Computed values

| Crystal | Space group | System | Method | Remark | Result | experiment |
|---|---|---|---|---|---|---|
| Zn3SiGe2C3S3 | P31c | - | PET-OMat-S (machine-learned potential) | - | Voigt–Reuss–Hill shear modulus 71.48 GPa; Young's modulus E in the Hill approximation 176.2 GPa; largest normal-mode wavenumber at the simulation cell's Brillouin-zone center 669.0 cm⁻¹; energy per atom referenced to the P31m-ordered phase with 67% unlike pairs 2.288 meV/atom; Poisson's ratio from the Hill-averaged bulk and shear moduli 0.233; vL (polycrystal) 6.688 km s⁻¹ | - |
| ordered In0.5Al0.5Cl3 | C2 | - | PET-MAD-S 1.6+D3(BJ) (machine-learned potential) | - | Voigt–Reuss–Hill shear modulus 11.63 GPa; Young's modulus E in the Hill approximation 29.31 GPa; Poisson's ratio from the Hill-averaged bulk and shear moduli 0.260 | - |
| Ag5Al4 | P-1 | - | SevenNet-0 (machine-learned potential) | - | Voigt–Reuss–Hill shear modulus 13.69 GPa; Young's modulus E in the Hill approximation 39.10 GPa; Poisson's ratio from the Hill-averaged bulk and shear moduli 0.428; vL (polycrystal) 3.938 km s⁻¹; transverse acoustic velocity vT in polycrystalline form 1.396 km s⁻¹; ΘD (elastic) 183.7 K | - |
| SnCoBr6 | R-3 | - | r2SCAN meta-GGA | - | Voigt–Reuss–Hill shear modulus 17.80 GPa; Young's modulus E in the Hill approximation 44.15 GPa; stiffness matrix element C11 44.51 GPa; stiffness matrix element C12 12.39 GPa; stiffness matrix element C13 20.85 GPa; stiffness matrix element C33 66.04 GPa | - |
| Al2Pt3Cu3Ni2 | Pm | - | MACE-MPA-0 (machine-learned potential) | - | Voigt–Reuss–Hill shear modulus 61.03 GPa; Young's modulus E in the Hill approximation 162.8 GPa; Poisson's ratio from the Hill-averaged bulk and shear moduli 0.333; vL (polycrystal) 4.578 km s⁻¹; transverse acoustic velocity vT in polycrystalline form 2.289 km s⁻¹; ΘD (elastic) 321.0 K | - |
| Ni6PdMn2Fe3 | Pmm2 | - | MACE-MPA-0 (machine-learned potential) | - | Voigt–Reuss–Hill shear modulus 90.90 GPa; Young's modulus E in the Hill approximation 228.6 GPa; Poisson's ratio from the Hill-averaged bulk and shear moduli 0.258; vL (polycrystal) 5.678 km s⁻¹; transverse acoustic velocity vT in polycrystalline form 3.245 km s⁻¹; ΘD (elastic) 471.6 K | - |
| ordered Ga0.5Sc0.5N | P-3m1 | - | r²SCAN+rVV10 | - | Voigt–Reuss–Hill shear modulus 74.47 GPa; Young's modulus E in the Hill approximation 196.4 GPa; stiffness matrix element C11 240.2 GPa; stiffness matrix element C12 164.6 GPa; stiffness matrix element C13 130.5 GPa | - |
| CuCo2Zr3 | P4/mmm | - | MACE-MPA-0 (machine-learned potential) | - | Voigt–Reuss–Hill shear modulus 27.29 GPa; Young's modulus E in the Hill approximation 76.07 GPa; stiffness matrix element C11 153.2 GPa; stiffness matrix element C12 98.67 GPa; stiffness matrix element C13 101.6 GPa; stiffness matrix element C33 166.6 GPa | - |
| Sn2Mn2Ca | I4/mmm | - | PET-OMat-S (machine-learned potential) | not the ground state; doubtful: it relaxed to a cell whose proportions differ from the given one's by over 8% | Voigt–Reuss–Hill shear modulus 19.62 GPa; Young's modulus E in the Hill approximation 50.28 GPa; Poisson's ratio from the Hill-averaged bulk and shear moduli 0.281; vL (polycrystal) 3.419 km s⁻¹; transverse acoustic velocity vT in polycrystalline form 1.886 km s⁻¹; ΘD (elastic) 219.0 K | - |
| HfSHCl | R3m | - | rev-vdW-DF2 | - | Voigt–Reuss–Hill shear modulus 31.50 GPa; Young's modulus E in the Hill approximation 78.75 GPa; stiffness matrix element C11 194.7 GPa; stiffness matrix element C12 54.35 GPa; stiffness matrix element C13 10.56 GPa | - |
| C6H8Ga2O4 | P-1 | - | r²SCAN+D3(BJ) | - | Voigt–Reuss–Hill shear modulus 10.91 GPa; Young's modulus E in the Hill approximation 28.86 GPa; Poisson's ratio from the Hill-averaged bulk and shear moduli 0.323 | - |
| Zn3AuTi4 | P4/mmm | - | SevenNet-l3i5 (machine-learned potential) | - | Voigt–Reuss–Hill shear modulus 35.57 GPa; Young's modulus E in the Hill approximation 97.41 GPa; stiffness matrix element C11 146.3 GPa; stiffness matrix element C12 100.2 GPa; stiffness matrix element C13 120.0 GPa; stiffness matrix element C33 154.4 GPa | - |
| Y2Sc3GaN6 | Pm | - | PET-OMAD-S (machine-learned potential) | - | Voigt–Reuss–Hill shear modulus 115.9 GPa; Young's modulus E in the Hill approximation 287.0 GPa; Poisson's ratio from the Hill-averaged bulk and shear moduli 0.238; vL (polycrystal) 7.888 km s⁻¹; transverse acoustic velocity vT in polycrystalline form 4.627 km s⁻¹; ΘD (elastic) 668.5 K | - |
| ordered CdSe0.5Te0.5 | P3m1 | - | DFT-LDA | - | Voigt–Reuss–Hill shear modulus 14.89 GPa; Young's modulus E in the Hill approximation 40.58 GPa; stiffness matrix element C11 69.94 GPa; stiffness matrix element C12 41.41 GPa; stiffness matrix element C13 34.84 GPa; stiffness matrix element C33 82.70 GPa | - |
| AlIn4AgSe8 | P-42m | - | r2SCAN meta-GGA | - | Voigt–Reuss–Hill shear modulus 15.06 GPa; Young's modulus E in the Hill approximation 38.62 GPa; stiffness matrix element C11 46.53 GPa; stiffness matrix element C12 28.10 GPa; stiffness matrix element C13 21.37 GPa | - |
| Ag2Ba | Cmmm | - | MACE-MPA-0 (machine-learned potential) | - | Voigt–Reuss–Hill shear modulus 14.88 GPa; Young's modulus E in the Hill approximation 38.18 GPa; largest normal-mode wavenumber at the simulation cell's Brillouin-zone center 120.2 cm⁻¹; Poisson's ratio from the Hill-averaged bulk and shear moduli 0.283; vL (polycrystal) 2.787 km s⁻¹; transverse acoustic velocity vT in polycrystalline form 1.533 km s⁻¹ | - |
| LaAu | Pm-3m | - | PET-OMat-S (machine-learned potential) | - | Voigt–Reuss–Hill shear modulus 21.33 GPa; Young's modulus E in the Hill approximation 57.81 GPa; E − E(Pnma) 50.86 meV/atom; Poisson's ratio from the Hill-averaged bulk and shear moduli 0.355; vL (polycrystal) 3.038 km s⁻¹; transverse acoustic velocity vT in polycrystalline form 1.442 km s⁻¹ | - |
| ordered InP0.5Sb0.5 | Pmc21 | - | PET-MAD-S 1.6 (machine-learned potential) | - | Voigt–Reuss–Hill shear modulus 22.69 GPa; Young's modulus E in the Hill approximation 59.48 GPa; Poisson's ratio from the Hill-averaged bulk and shear moduli 0.311; hardness (Vickers, empirical estimate) 3.426 GPa; vL (polycrystal) 3.954 km s⁻¹; transverse acoustic velocity vT in polycrystalline form 2.071 km s⁻¹ | - |
| NaLi2Rh3Se6 | R-3 | - | DFT (PBEsol) | - | Voigt–Reuss–Hill shear modulus 31.56 GPa; Young's modulus E in the Hill approximation 80.73 GPa; stiffness matrix element C11 134.8 GPa; stiffness matrix element C12 49.31 GPa; stiffness matrix element C13 37.92 GPa | - |
| BaSrIn2Al2Te8 | P422 | - | PET-MAD-S 1.6 (machine-learned potential) | - | Voigt–Reuss–Hill shear modulus 13.59 GPa; Young's modulus E in the Hill approximation 34.21 GPa; stiffness matrix element C11 37.16 GPa; stiffness matrix element C12 16.63 GPa; stiffness matrix element C13 12.96 GPa; stiffness matrix element C33 54.94 GPa | - |
| BiZnSrH | P3m1 | - | PET-OMat-S (machine-learned potential) | - | Voigt–Reuss–Hill shear modulus 23.56 GPa; Young's modulus E in the Hill approximation 58.71 GPa; stiffness matrix element C11 84.97 GPa; stiffness matrix element C12 29.50 GPa; stiffness matrix element C13 19.69 GPa; stiffness matrix element C33 52.06 GPa | - |
| Rh4InAl3 | P4/mmm | - | PET-OMAD-S (machine-learned potential) | - | Voigt–Reuss–Hill shear modulus 76.20 GPa; Young's modulus E in the Hill approximation 201.1 GPa; stiffness matrix element C11 297.6 GPa; stiffness matrix element C12 99.78 GPa; stiffness matrix element C13 161.6 GPa; stiffness matrix element C33 233.5 GPa | - |
| ScTiCu | P-62m | - | PET-OMat-S (machine-learned potential) | - | Voigt–Reuss–Hill shear modulus 33.70 GPa; Young's modulus E in the Hill approximation 90.10 GPa; stiffness matrix element C11 125.7 GPa; stiffness matrix element C12 86.24 GPa; stiffness matrix element C13 65.43 GPa; stiffness matrix element C33 142.2 GPa | - |
| Pt | - | - | PET-OMat-S (machine-learned potential) | - | Voigt–Reuss–Hill shear modulus 46.08 GPa; Young's modulus E in the Hill approximation 130.2 GPa; stiffness matrix element C11 277.2 GPa; stiffness matrix element C12 237.2 GPa; stiffness matrix element C44 79.71 GPa; Poisson's ratio from the Hill-averaged bulk and shear moduli 0.413 | shear modulus 62 GPa, Young's modulus 172 GPa (293 K), C11 346.7 GPa (fcc, 298 K), C12 250.7 GPa (cubic, single crystal), C44 76.5 GPa (single crystal, 300 K), Poisson's ratio 0.39 (298 K, annealed) |
| Bi4Se3 | C2/m | - | r2SCAN meta-GGA | - | Voigt–Reuss–Hill shear modulus 11.50 GPa; Young's modulus E in the Hill approximation 29.61 GPa; Poisson's ratio from the Hill-averaged bulk and shear moduli 0.287; vL (polycrystal) 2.223 km s⁻¹; transverse acoustic velocity vT in polycrystalline form 1.214 km s⁻¹; ΘD (elastic) 126.2 K | - |
| Na5PO4Te | P4/nmm | - | MACE-MPA-0 (machine-learned potential) | - | Voigt–Reuss–Hill shear modulus 16.28 GPa; Young's modulus E in the Hill approximation 41.78 GPa; stiffness matrix element C11 46.93 GPa; stiffness matrix element C12 27.18 GPa; stiffness matrix element C13 23.39 GPa; stiffness matrix element C33 47.70 GPa | - |
| Pd5Ni5V2 | Pmmm | - | PET-OMat-S (machine-learned potential) | - | Voigt–Reuss–Hill shear modulus 80.29 GPa; Young's modulus E in the Hill approximation 209.8 GPa; Poisson's ratio from the Hill-averaged bulk and shear moduli 0.307; vL (polycrystal) 5.407 km s⁻¹; transverse acoustic velocity vT in polycrystalline form 2.855 km s⁻¹; ΘD (elastic) 403.8 K | - |
| Hf3NbN4 | C2/c | - | PET-OMat-S (machine-learned potential) | - | Voigt–Reuss–Hill shear modulus 92.00 GPa; Young's modulus E in the Hill approximation 246.7 GPa; largest normal-mode wavenumber at the simulation cell's Brillouin-zone center 533.3 cm⁻¹; energy difference ΔE with respect to the Pmmm ordered configuration -14.93 meV/atom; Poisson's ratio from the Hill-averaged bulk and shear moduli 0.341; vL (polycrystal) 5.556 km s⁻¹ | - |
| HfSrTeO6 | P312 | - | SevenNet-l3i5 (machine-learned potential) | - | Voigt–Reuss–Hill shear modulus 40.74 GPa; Young's modulus E in the Hill approximation 105.5 GPa; stiffness matrix element C11 201.2 GPa; stiffness matrix element C12 100.8 GPa; stiffness matrix element C13 43.92 GPa; stiffness matrix element C33 87.06 GPa | - |
| BaHfAs2O8 | P-3m1 | on the lattice of BaHfV2O8 | DFT (PBEsol) | - | Voigt–Reuss–Hill shear modulus 35.85 GPa; Young's modulus E in the Hill approximation 90.62 GPa; stiffness matrix element C11 144.2 GPa; stiffness matrix element C12 65.47 GPa; stiffness matrix element C13 25.13 GPa | - |
| ThNa2As2 | P-3m1 | - | MACE-MPA-0 (machine-learned potential) | - | Voigt–Reuss–Hill shear modulus 24.98 GPa; Young's modulus E in the Hill approximation 63.71 GPa; stiffness matrix element C11 87.34 GPa; stiffness matrix element C12 36.18 GPa; stiffness matrix element C13 31.44 GPa; stiffness matrix element C33 60.32 GPa | - |
| MgZn5Se2Te4 | P3m1 | on the lattice of MgCd5Se2Te4 | DFT (PBEsol) | - | Voigt–Reuss–Hill shear modulus 17.11 GPa; Young's modulus E in the Hill approximation 40.39 GPa; stiffness matrix element C11 42.63 GPa; stiffness matrix element C12 11.62 GPa; stiffness matrix element C13 6.45 GPa | - |